DFT results

(2×1) phase of Cl-covered Si(001), reaction PH3(g) + Cl* → PH2* + HCl(g) (exchange with a surface group; the two bonds swap partners) at a surface Si atom, surface cell area 2.36 nm² by r2SCAN+rVV10 => length of the newly formed P-Si bond in the product 2.26 Å